Computed values

| compound | case | functional | remark | (+1/0) charge transition level above the VBM of amorphous InGaZnO4 [eV] |
|---|---|---|---|---|
| W_Ga-H complex near the a-SiO2/a-InGaZnO4 interface | 0.3 angstroms inside the InGaZnO4 (amorphous) from interface 1 | r²SCAN | one site in one model; one charge is only metastable; the glass itself may hold the carrier; the passivant doesn't stay bonded at the defect; includes a wider rearrangement of the stack; not checked against measurements | 2.39 |
| N_O-H complex near the a-Al2O3/a-InGaZnO4 interface | 2.7 angstroms inside the Al2O3 (amorphous) from interface 1 | r²SCAN | one site in one model; a metastable level in HSE06; the glass itself may hold the carrier; the same calculation in HSE06 missed its lab check | 0.27 |